rhombohedral In3Al2As3Sb2 (R3m) by GGA-PBEsol → formation energy from the elements -0.2 eV/atom